Relaxed structures from a DFT study of the etch step (*Cl)(*PCl)InCl2 → the surface without it + InCl3(g) (InCl3 leaving; once the site has reacted with 3 Cl2) on bare InP(110)

They can include metastable forms and reference structures, such as a clean host or a free molecule. Learned potentials proposed many of the starting structures, and made any amorphous part.

A slab (Cl2In30P30), relaxed in r2SCAN+rVV10 with the first 24 atoms held:
62
Lattice="12.4857 0 0 0 11.7716 0 0 0 22.5" pbc="T T F"
P 2.082 1.655 6
P 6.243 1.657 6.001
P 10.404 1.655 6
P 2.081 7.543 6.002
P 6.243 7.545 6.001
P 10.405 7.543 6.002
In 0 0.414 6.651
In 4.163 0.413 6.651
In 8.323 0.413 6.651
In 0 6.3 6.651
In 4.162 6.301 6.651
In 8.323 6.301 6.651
In 2.083 2.927 8.23
In 6.243 2.928 8.231
In 10.403 2.927 8.23
In 2.08 8.813 8.234
In 6.243 8.815 8.232
In 10.406 8.813 8.234
P 0 4.403 8.308
P 4.162 4.407 8.311
P 8.323 4.407 8.311
P 0 10.293 8.313
P 4.161 10.292 8.313
P 8.325 10.292 8.313
P 6.239 1.457 10.335
P 2.077 1.505 10.386
P 10.413 1.498 10.391
In 0.006 5.883 10.395
In 4.156 5.913 10.392
In 8.324 5.914 10.387
P 2.072 7.403 10.396
P 6.241 7.412 10.409
P 10.416 7.394 10.388
In 0.007 11.765 10.408
In 4.134 11.762 10.408
In 8.345 11.77 10.389
In 6.222 2.992 12.354
In 10.418 2.929 12.533
P 0.022 4.382 12.461
P 4.142 4.425 12.479
P 8.331 4.397 12.454
P 0.009 10.302 12.508
P 4.157 10.334 12.497
P 8.322 10.261 12.458
In 2.104 2.879 12.563
In 2.103 8.812 12.567
In 6.198 8.81 12.599
In 10.427 8.794 12.555
In 8.515 0.338 14.125
In 0.007 6.28 14.119
In 8.308 6.28 14.128
In 0.023 0.428 14.178
In 4.164 6.308 14.174
P 6.205 1.406 14.388
In 3.921 0.064 14.553
P 2.053 1.721 14.828
P 10.437 1.711 14.82
P 2.067 7.534 14.794
P 6.257 7.535 14.814
P 10.402 7.509 14.77
Cl 6.334 2.795 15.93
Cl 4.248 10.438 16.442

A slab (Cl4In30P30), relaxed in r2SCAN+rVV10 with the first 24 atoms held:
64
Lattice="12.4857 0 0 0 11.7716 0 0 0 22.5" pbc="T T F"
P 2.082 1.655 6
P 6.243 1.657 6.001
P 10.404 1.655 6
P 2.081 7.543 6.002
P 6.243 7.545 6.001
P 10.405 7.543 6.002
In 0 0.414 6.651
In 4.163 0.413 6.651
In 8.323 0.413 6.651
In 0 6.3 6.651
In 4.162 6.301 6.651
In 8.323 6.301 6.651
In 2.083 2.927 8.23
In 6.243 2.928 8.231
In 10.403 2.927 8.23
In 2.08 8.813 8.234
In 6.243 8.815 8.232
In 10.406 8.813 8.234
P 0 4.403 8.308
P 4.162 4.407 8.311
P 8.323 4.407 8.311
P 0 10.293 8.313
P 4.161 10.292 8.313
P 8.325 10.292 8.313
P 6.239 1.435 10.328
P 2.069 1.494 10.369
P 10.434 1.481 10.37
In 0.001 5.896 10.397
In 4.128 5.918 10.377
In 8.346 5.924 10.366
P 2.068 7.425 10.42
P 6.236 7.39 10.387
P 10.416 7.419 10.411
In 0.014 11.738 10.422
In 4.121 11.751 10.432
In 8.36 11.763 10.406
P 8.357 4.305 12.348
In 6.214 2.938 12.364
P 4.119 4.364 12.411
In 6.204 8.912 12.45
In 10.48 2.854 12.535
P 0.018 4.416 12.471
P 8.351 10.291 12.518
P 0.015 10.374 12.543
In 2.039 2.819 12.566
In 10.479 8.833 12.588
In 2.068 8.857 12.595
P 4.141 10.375 12.576
In 8.621 6.082 14.047
In 3.93 6.154 14.136
In 8.535 0.389 14.201
In 0.028 6.287 14.171
P 6.193 1.415 14.432
P 6.307 7.167 14.39
In 3.859 0.151 14.649
In 12.483 0.232 14.585
P 1.995 1.787 14.839
P 10.444 1.777 14.835
P 10.432 7.54 14.845
P 2.066 7.586 14.872
Cl 6.335 2.875 15.908
Cl 6.505 8.286 16.098
Cl 12.328 10.287 16.251
Cl 4.099 10.62 16.605

A slab (Cl2In30P30), relaxed in r2SCAN+rVV10 with the first 24 atoms held:
62
Lattice="12.4857 0 0 0 11.7716 0 0 0 25" pbc="T T F"
P 2.082 1.655 6
P 6.243 1.657 6.001
P 10.404 1.655 6
P 2.081 7.543 6.002
P 6.243 7.545 6.001
P 10.405 7.543 6.002
In 0 0.414 6.651
In 4.163 0.413 6.651
In 8.323 0.413 6.651
In 0 6.3 6.651
In 4.162 6.301 6.651
In 8.323 6.301 6.651
In 2.083 2.927 8.23
In 6.243 2.928 8.231
In 10.403 2.927 8.23
In 2.08 8.813 8.234
In 6.243 8.815 8.232
In 10.406 8.813 8.234
P 0 4.403 8.308
P 4.162 4.407 8.311
P 8.323 4.407 8.311
P 0 10.293 8.313
P 4.161 10.292 8.313
P 8.325 10.292 8.313
P 6.237 1.458 10.334
In 8.343 0 10.387
P 2.078 1.506 10.386
P 10.412 1.5 10.392
In 0.005 5.885 10.393
In 4.154 5.911 10.392
In 8.325 5.912 10.389
P 2.072 7.405 10.396
P 6.241 7.41 10.406
P 10.415 7.394 10.388
In 0.007 11.767 10.407
In 4.133 11.761 10.409
In 6.224 2.993 12.353
In 10.418 2.931 12.535
P 0.021 4.384 12.46
P 4.143 4.424 12.479
P 8.332 4.399 12.457
P 0.007 10.303 12.508
P 4.157 10.335 12.499
P 8.322 10.263 12.457
In 2.103 2.881 12.564
In 2.103 8.813 12.569
In 6.199 8.812 12.593
In 10.425 8.794 12.556
In 8.517 0.338 14.124
In 0.011 6.279 14.121
In 8.31 6.283 14.132
In 0.025 0.429 14.18
In 4.168 6.308 14.174
P 6.208 1.411 14.39
In 3.924 0.067 14.556
P 2.054 1.723 14.829
P 10.439 1.712 14.822
P 2.07 7.534 14.795
P 6.256 7.537 14.813
P 10.406 7.509 14.771
Cl 6.341 2.805 15.926
Cl 4.25 10.444 16.45

A slab (Cl4In30P30), relaxed in r2SCAN+rVV10 with the first 24 atoms held:
64
Lattice="12.4857 0 0 0 11.7716 0 0 0 25" pbc="T T F"
P 2.082 1.655 6
P 6.243 1.657 6.001
P 10.404 1.655 6
P 2.081 7.543 6.002
P 6.243 7.545 6.001
P 10.405 7.543 6.002
In 0 0.414 6.651
In 4.163 0.413 6.651
In 8.323 0.413 6.651
In 0 6.3 6.651
In 4.162 6.301 6.651
In 8.323 6.301 6.651
In 2.083 2.927 8.23
In 6.243 2.928 8.231
In 10.403 2.927 8.23
In 2.08 8.813 8.234
In 6.243 8.815 8.232
In 10.406 8.813 8.234
P 0 4.403 8.308
P 4.162 4.407 8.311
P 8.323 4.407 8.311
P 0 10.293 8.313
P 4.161 10.292 8.313
P 8.325 10.292 8.313
P 6.274 7.341 10.325
In 4.158 0.047 10.373
P 2.069 1.492 10.399
P 6.262 1.474 10.378
P 10.407 1.501 10.396
In 4.146 5.915 10.375
In 8.381 5.893 10.379
In 12.446 5.917 10.377
P 2.059 7.408 10.396
P 10.402 7.462 10.427
In 8.354 11.75 10.414
In 12.468 11.753 10.426
P 4.156 10.051 12.257
P 4.191 4.433 12.429
P 8.346 4.39 12.415
P 12.473 4.392 12.407
In 2.125 2.969 12.492
In 6.251 2.953 12.459
In 6.335 8.665 12.494
P 8.284 10.332 12.545
In 10.409 2.889 12.58
In 1.947 8.741 12.618
P 12.469 10.377 12.566
In 10.4 8.846 12.651
In 12.467 6.214 14.143
In 4.169 6.282 14.141
Cl 4.559 11.05 14.09
In 8.274 0.484 14.21
In 8.312 6.19 14.167
In 12.389 0.39 14.42
P 6.161 1.8 14.769
P 1.582 2.285 14.848
P 2.062 7.464 14.819
P 6.259 7.52 14.768
P 10.391 7.462 14.815
P 10.311 1.726 14.861
Cl 7.019 3.437 15.811
In 3.019 0.659 15.931
Cl 1.038 10.784 16.286
Cl 4.434 11.749 17.634

A slab (Cl4In30P30), relaxed in r2SCAN+rVV10 with the first 24 atoms held:
64
Lattice="12.4857 0 0 0 11.7716 0 0 0 25" pbc="T T F"
P 2.082 1.655 6
P 6.243 1.657 6.001
P 10.404 1.655 6
P 2.081 7.543 6.002
P 6.243 7.545 6.001
P 10.405 7.543 6.002
In 0 0.414 6.651
In 4.163 0.413 6.651
In 8.323 0.413 6.651
In 0 6.3 6.651
In 4.162 6.301 6.651
In 8.323 6.301 6.651
In 2.083 2.927 8.23
In 6.243 2.928 8.231
In 10.403 2.927 8.23
In 2.08 8.813 8.234
In 6.243 8.815 8.232
In 10.406 8.813 8.234
P 0 4.403 8.308
P 4.162 4.407 8.311
P 8.323 4.407 8.311
P 0 10.293 8.313
P 4.161 10.292 8.313
P 8.325 10.292 8.313
P 2.103 1.434 10.32
P 6.223 1.434 10.32
P 10.405 1.484 10.388
In 0.027 5.914 10.383
In 4.164 5.949 10.381
In 8.295 5.922 10.382
P 10.406 7.376 10.369
P 2.09 7.454 10.439
P 6.233 7.459 10.442
In 8.332 11.757 10.397
In 12.479 11.759 10.397
In 4.163 11.66 10.484
In 2.121 2.962 12.328
In 6.203 2.962 12.326
P 0.009 4.376 12.427
P 8.315 4.375 12.424
In 10.405 2.925 12.512
P 4.162 4.448 12.477
In 10.407 8.734 12.546
P 0.013 10.223 12.453
P 8.312 10.222 12.453
In 2.24 8.902 12.638
In 6.084 8.902 12.646
P 4.161 10.585 12.758
In 8.512 0.288 14.104
In 12.294 0.291 14.101
In 0.032 6.249 14.111
In 8.286 6.243 14.11
In 4.158 6.309 14.215
P 1.997 1.546 14.497
P 6.324 1.545 14.496
P 10.402 1.712 14.832
P 10.401 7.449 14.754
P 2.058 7.523 14.808
P 6.264 7.519 14.809
In 4.161 0.482 15.528
Cl 1.403 3.065 15.786
Cl 6.92 3.061 15.786
Cl 4.169 10.017 16.27
Cl 4.151 1.748 17.542

A slab (Cl6In30P30), relaxed in r2SCAN+rVV10 with the first 24 atoms held:
66
Lattice="12.4857 0 0 0 11.7716 0 0 0 25" pbc="T T F"
P 2.082 1.655 6
P 6.243 1.657 6.001
P 10.404 1.655 6
P 2.081 7.543 6.002
P 6.243 7.545 6.001
P 10.405 7.543 6.002
In 0 0.414 6.651
In 4.163 0.413 6.651
In 8.323 0.413 6.651
In 0 6.3 6.651
In 4.162 6.301 6.651
In 8.323 6.301 6.651
In 2.083 2.927 8.23
In 6.243 2.928 8.231
In 10.403 2.927 8.23
In 2.08 8.813 8.234
In 6.243 8.815 8.232
In 10.406 8.813 8.234
P 0 4.403 8.308
P 4.162 4.407 8.311
P 8.323 4.407 8.311
P 0 10.293 8.313
P 4.161 10.292 8.313
P 8.325 10.292 8.313
In 4.154 0.046 10.33
P 2.063 1.487 10.389
P 6.257 1.477 10.4
P 10.408 1.499 10.394
In 4.157 5.918 10.389
In 8.35 5.915 10.379
In 12.467 5.918 10.37
P 2.07 7.408 10.39
P 6.255 7.399 10.392
P 10.41 7.443 10.419
In 8.357 11.748 10.428
In 12.467 11.747 10.422
P 4.182 10.15 12.256
In 6.178 3.033 12.418
P 8.324 4.394 12.416
P 12.461 4.4 12.391
In 2.054 2.935 12.501
P 4.104 4.455 12.48
P 8.35 10.323 12.541
In 10.399 2.899 12.566
In 6.333 8.749 12.6
In 2.021 8.759 12.596
P 0.007 10.338 12.564
In 10.418 8.785 12.66
Cl 4.182 11.585 13.779
In 0.017 0.497 14.218
In 0.024 6.154 14.188
In 8.309 6.187 14.19
In 4.155 6.328 14.192
In 8.531 0.269 14.403
P 2.079 1.849 14.842
P 6.492 1.868 14.75
P 10.415 7.418 14.832
P 2.047 7.523 14.819
P 6.265 7.515 14.826
P 10.468 1.764 14.857
Cl 1.096 3.48 15.805
Cl 7.385 3.457 15.797
Cl 7.795 10.766 16.501
In 5.753 0.481 16.838
Cl 3.983 10.75 17.049
Cl 6.12 1.801 18.719

A slab (Cl6In30P30), relaxed in r2SCAN+rVV10 with the first 24 atoms held:
66
Lattice="12.4857 0 0 0 11.7716 0 0 0 27.5" pbc="T T F"
P 2.082 1.655 6
P 6.243 1.657 6.001
P 10.404 1.655 6
P 2.081 7.543 6.002
P 6.243 7.545 6.001
P 10.405 7.543 6.002
In 0 0.414 6.651
In 4.163 0.413 6.651
In 8.323 0.413 6.651
In 0 6.3 6.651
In 4.162 6.301 6.651
In 8.323 6.301 6.651
In 2.083 2.927 8.23
In 6.243 2.928 8.231
In 10.403 2.927 8.23
In 2.08 8.813 8.234
In 6.243 8.815 8.232
In 10.406 8.813 8.234
P 0 4.403 8.308
P 4.162 4.407 8.311
P 8.323 4.407 8.311
P 0 10.293 8.313
P 4.161 10.292 8.313
P 8.325 10.292 8.313
In 4.154 0.047 10.329
P 2.063 1.487 10.39
P 6.257 1.477 10.4
P 10.408 1.498 10.393
In 4.158 5.919 10.389
In 8.35 5.916 10.379
In 12.468 5.916 10.373
P 2.071 7.408 10.39
P 6.255 7.401 10.393
P 10.41 7.442 10.419
In 8.357 11.747 10.429
In 12.467 11.747 10.422
P 4.183 10.15 12.254
In 6.177 3.031 12.417
P 8.323 4.393 12.416
P 12.461 4.399 12.393
In 2.055 2.934 12.503
P 4.104 4.455 12.479
P 8.35 10.322 12.541
In 10.398 2.898 12.565
In 6.333 8.749 12.604
In 2.023 8.76 12.597
P 0.008 10.337 12.564
In 10.418 8.786 12.657
Cl 4.182 11.595 13.768
In 0.017 0.496 14.219
In 0.021 6.157 14.187
In 8.309 6.187 14.187
In 4.152 6.327 14.192
In 8.532 0.267 14.404
P 6.491 1.864 14.748
P 2.078 1.848 14.843
P 10.413 7.42 14.83
P 2.045 7.523 14.819
P 6.264 7.513 14.827
P 10.468 1.764 14.856
Cl 7.381 3.449 15.801
Cl 1.095 3.478 15.807
Cl 7.8 10.766 16.502
In 5.746 0.47 16.828
Cl 3.993 10.717 17.027
Cl 6.09 1.788 18.713

A slab (Cl3In29P30), relaxed in r2SCAN+rVV10 with the first 24 atoms held:
62
Lattice="12.4857 0 0 0 11.7716 0 0 0 27.5" pbc="T T F"
P 2.082 1.655 6
P 6.243 1.657 6.001
P 10.404 1.655 6
P 2.081 7.543 6.002
P 6.243 7.545 6.001
P 10.405 7.543 6.002
In 0 0.414 6.651
In 4.163 0.413 6.651
In 8.323 0.413 6.651
In 0 6.3 6.651
In 4.162 6.301 6.651
In 8.323 6.301 6.651
In 2.083 2.927 8.23
In 6.243 2.928 8.231
In 10.403 2.927 8.23
In 2.08 8.813 8.234
In 6.243 8.815 8.232
In 10.406 8.813 8.234
P 0 4.403 8.308
P 4.162 4.407 8.311
P 8.323 4.407 8.311
P 0 10.293 8.313
P 4.161 10.292 8.313
P 8.325 10.292 8.313
In 4.162 0.036 10.361
P 2.068 1.481 10.39
P 6.257 1.481 10.39
P 10.404 1.496 10.391
In 4.162 5.897 10.399
In 8.345 5.929 10.367
In 12.463 5.926 10.363
P 2.076 7.397 10.384
P 6.246 7.399 10.383
P 10.405 7.451 10.421
In 8.343 11.747 10.417
In 12.467 11.748 10.417
P 4.161 10.15 12.315
P 0.004 4.404 12.379
P 8.32 4.405 12.382
In 2.083 2.935 12.499
In 6.243 2.934 12.499
In 10.405 2.951 12.527
P 4.163 4.409 12.469
In 2.011 8.741 12.585
In 6.312 8.743 12.585
P 8.33 10.323 12.552
P 12.48 10.324 12.552
In 10.406 8.785 12.668
Cl 4.159 11.411 13.98
In 8.375 0.506 14.166
In 12.433 0.507 14.165
In 0.02 6.145 14.187
In 8.305 6.148 14.188
In 4.162 6.287 14.16
P 2.013 1.83 14.834
P 6.309 1.828 14.834
P 10.404 1.78 14.817
P 10.406 7.399 14.832
P 2.06 7.495 14.804
P 6.264 7.496 14.804
Cl 1.029 3.474 15.787
Cl 7.291 3.47 15.79
